formula; space group; case; method; remark; E_vac − E_VBM [eV]
SnZn2SiAs4(100); No. 121; slab thickness = 14.2 Å; DFT-r2SCAN; -; 5.2
Pb3SSeTe; C2/m; (100) surface, 6.5 Å film; HISS; -; 4.7
BiAuSr2(110); No. 225; slab thickness = 13.9 Å; mTASK; -; 2.7
V2RuBaO8(10-10); No. 164; slab thickness = 9.5 Å; DFT-HSE06; -; 5.9
InBiO3(001); No. 62; slab thickness = 8.4 Å; DFT-HSE06; -; 5.9
GaMgAs(001); No. 5; slab thickness = 22.5 Å; DFT-r2SCAN; -; 3.4
SnMgN2(110); No. 122; slab thickness = 8.5 Å; DFT (LDA); -; 5.4
BiInCs2I6(10-10); No. 148; slab thickness = 7.7 Å; r²SCAN+D3(BJ); -; 5.7
MgLiKO2(110); No. 12; slab thickness = 9.5 Å; DFT-PBEsol; -; 3.6
wolframite-type NbGaO4(010); -; slab thickness = 16.7 Å; WC; -; 7.4
Ga3In2P5(100); No. 119; slab thickness = 5.9 Å; HSEsol+SOC; -; 5.6
FeRaLiF6(11-20); No. 149; slab thickness = 5.3 Å; DFT-HSE06; -; 8.7
AgScSe2(001); No. 19; slab thickness = 19.6 Å; HSE12s; -; 6.4
Ge2STe; No. 26; isolated sheet, thickness of 4 layers; rVV10; doubtful; 4.0
Al3GaP2As2(11-20); No. 156; slab thickness = 9.8 Å; DFT-HSE06; -; 5.9
BiGaNi2Hf2(100); No. 122; slab thickness = 8.5 Å; r²SCAN+rVV10; -; 4.1
Lu2S2Te(010); No. 71; slab thickness = 13.1 Å; DFT-HSE06; -; 5.9
Hg3SSe2(010); No. 9; slab thickness = 6.4 Å; DFT-PBEsol; -; 5.3
Mg3BN3(110); No. 123; slab thickness = 10.9 Å; DFT-PBEsol; -; 3.7
TlOCl; No. 59; isolated sheet, thickness of 3 layers; rVV10; -; 7.6
AlIn2P3(010); No. 8; slab thickness = 6.1 Å; DFT-HSE06; -; 5.8
Hg2MgSe3(100); No. 44; slab thickness = 4.3 Å; DFT-r2SCAN; -; 5.9
ZnLiKTe2(100); No. 12; slab thickness = 6.0 Å; DFT-r2SCAN; -; 4.0
LaCN2F(110); No. 11; slab thickness = 9.4 Å; DFT-r2SCAN; -; 5.5